Formula & Space group & Functional & Remark & Result \\
\hline
BaZnSbF & P4/nmm & DFT (r2SCAN) & - & elastic constant (C11) 97.2 GPa; elastic constant (C12) 21.6 GPa; elastic constant (C13) 34.2 GPa; elastic constant (C33) 55.0 GPa; elastic constant (C44) 16.4 GPa; elastic constant (C66) 19.8 GPa \\
RuRh₆Pt & P4/mmm & DFT (r2SCAN) & - & elastic constant (C11) 455 GPa; elastic constant (C12) 210 GPa; elastic constant (C13) 203 GPa; elastic constant (C33) 454 GPa; elastic constant (C44) 188 GPa; elastic constant (C66) 210 GPa \\
MgCu₇ & Fm-3m & DFT (r2SCAN) & - & elastic constant (C11) 162 GPa; elastic constant (C12) 121 GPa; elastic constant (C44) 80.8 GPa \\
Sc₂S₃ & C2/m & DFT (r2SCAN) & - & elastic constant (C11) 126 GPa; elastic constant (C12) 29.1 GPa; elastic constant (C13) 32.6 GPa; elastic constant (C22) 131 GPa; elastic constant (C23) 33.5 GPa; elastic constant (C33) 107 GPa \\
TaNbAu₂ & Cmm2 & DFT (r2SCAN) & - & elastic constant (C11) 193 GPa; elastic constant (C12) 171 GPa; elastic constant (C13) 168 GPa; elastic constant (C22) 221 GPa; elastic constant (C23) 130 GPa; elastic constant (C33) 249 GPa \\
Cs₂P₂S₆ & Immm & r²SCAN+rVV10 & - & elastic constant (C44) 9.3 GPa; elastic constant (C55) 5.6 GPa; elastic constant (C66) 4.6 GPa \\
TeSe₄ & Cc & r²SCAN+rVV10 & elastically unstable & elastic constant (C44) 5.3 GPa; elastic constant (C55) 9.1 GPa; elastic constant (C66) 0.3 GPa; elastic constant (C15) -1.4 GPa; elastic constant (C25) -2.5 GPa; elastic constant (C35) -8.8 GPa \\
C23H27BrO4 & P1 & r²SCAN+rVV10 & - & elastic constant (C24) 3.8 GPa; elastic constant (C25) 3.4 GPa; elastic constant (C26) 2.3 GPa; elastic constant (C34) 2.7 GPa; elastic constant (C35) -2.0 GPa; elastic constant (C36) -0.3 GPa \\
CaAl2Cl8 & I41/acd & r²SCAN+rVV10 & - & elastic constant (C11) 20.3 GPa; elastic constant (C12) 15.6 GPa; elastic constant (C13) 11.6 GPa; elastic constant (C33) 21.6 GPa; elastic constant (C44) 3.5 GPa; elastic constant (C66) 1.5 GPa \\
C₅H₉N₂NaO₆ & P-1 & r²SCAN+rVV10 & - & elastic constant (C11) 43.0 GPa; elastic constant (C12) 15.7 GPa; elastic constant (C13) 22.5 GPa; elastic constant (C22) 24.0 GPa; elastic constant (C23) 14.8 GPa; elastic constant (C33) 44.9 GPa \\
morinite (NaCa₂Al₂(PO₄)₂(OH)F₄·2H₂O) & - & DFT (r2SCAN) & - & elastic constant (C46) 0.0 GPa \\
CoNi₂Rh & Ama2 & DFT (r2SCAN) & - & elastic constant (C11) 404 GPa; elastic constant (C12) 149 GPa; elastic constant (C13) 148 GPa; elastic constant (C22) 355 GPa; elastic constant (C23) 185 GPa; elastic constant (C33) 335 GPa \\